Calculated properties

TiRh$_{2}$Zn (#123) was studied in r2SCAN (remark: doubtful), where its Drude plasma frequency for light polarized along c equals 1.184 eV and its ρλ along the c-axis equals 106.4 10⁻¹⁶ Ω m².